Computed values

DFT-r2SCAN predicts that Hf2V3Ga4 in P21/c has an ω<sub>p</sub> of 1.70 eV, a v<sub>F</sub>,rms of 2.54 ×10⁵ m/s, a resistivity–mean free path product (ρλ) of 46.4 ×10⁻¹⁶ Ω m², a smallest intraband plasma frequency of 1.42 eV, a largest principal value of ω<sub>p</sub> of 1.94 eV and a ρ × λ (best axis) of 36.1 ×10⁻¹⁶ Ω m². DFT-r2SCAN gives HfZrTiPd<sub>4</sub>As<sub>4</sub> in Pm an ω<sub>p</sub> of 0.77 eV, a v<sub>F</sub>,rms of 2.07 ×10⁵ m/s, a resistivity–mean free path product (ρλ) of 187 ×10⁻¹⁶ Ω m², a smallest intraband plasma frequency of 0.52 eV, a largest principal value of ω<sub>p</sub> of 0.93 eV and a ρ × λ (best axis) of 114 ×10⁻¹⁶ Ω m².